tetragonal pentatantalum trisilicide (101) on an orthorhombic zinc germanium nitride (010) substrate; r2SCAN+rVV10 with HSE06 band edges (remark: this method failed a lab check: a barrier's change between two metals on one substrate); n-type barrier height: 0.93 eV; p-type barrier height: 2.34 eV
iridium (001)/niobium pentoxide (111) stack; r2SCAN+rVV10 with HSE06 band edges; n-type barrier height: 0.94 eV
tetragonal yttrium disilicide (001) on a hexagonal tungsten disulfide (0001) substrate; r2SCAN+rVV10 with HSE06 band edges (remark: this method failed a lab check: a barrier's change between two metals on one substrate); n-type barrier height: 0.54 eV; p-type barrier height: 0.96 eV
bismuth (0001)/corundum-structured alumina (11−20) stack; r2SCAN+rVV10 with HSE06 band edges; n-type barrier height: 2.84 eV
C49-TiSi2/silicon (001) Schottky junction; r2SCAN with HSE06 band edges (remark: this method failed its lab check); n-type barrier height: 0.53 eV; p-type barrier height: 0.59 eV
ML tungsten disulfide supported on molybdenum disilicide (110); r2SCAN+rVV10 with HSE06 band edges (remark: this method failed a lab check: a barrier's change between two contacts, against spectra); n-type barrier height: 0.434 eV; p-type barrier height: 1.632 eV
HfRh/gallium nitride (0001) Schottky junction; r2SCAN with HSE06 band edges (remark: this method failed its lab check); n-type barrier height: 0.65 eV; p-type barrier height: 2.50 eV
VPd3/β-Ga2O3 (001) Schottky junction; r2SCAN with HSE06 band edges (remark: this method failed its lab check); n-type barrier height: 0.56 eV; p-type barrier height: 3.62 eV
ML zirconium nitride chloride supported on vanadium diselenide; r2SCAN+rVV10 with HSE06 band edges (remark: this method failed a lab check: a barrier's change between two contacts, against spectra); n-type barrier height: 0.624 eV; p-type barrier height: 2.258 eV
chromium/β-Ga2O3 (100) Schottky junction; r2SCAN with HSE06 band edges (remark: this method failed its lab check); n-type barrier height: 0.63 eV; p-type barrier height: 3.56 eV
hexagonal tungsten mononitride (0001) on a zircon-type calcium chromate (100) substrate; r2SCAN+rVV10 with HSE06 band edges (remark: this method failed a lab check: a barrier's change between two metals on one substrate); n-type barrier height: 0.22 eV; p-type barrier height: 3.34 eV
lead/aluminum phosphide (110) Schottky junction; r2SCAN with HSE06 band edges (remark: this method failed a lab check: a barrier's change between two contacts on one III–V crystal; this method failed a lab check: a barrier's change between two nitrides or other such compounds on Si or Ge); n-type barrier height: 0.98 eV; p-type barrier height: 1.27 eV